DFT results

ZnIn2TeS3 (space group P1) | r2SCAN and r2SCAN+rVV10 | largest Pockels coefficient: 7.24 pm/V | largest n3r: 118 pm/V | largest n3r over the permittivity along the field: 11.4 pm/V